Simulation summary

Formula & Symmetry & Functional & ΔE$_f$ [eV/atom] \\
\hline
TlUO3 & Pm-3m & HSE06 & -2.73 \\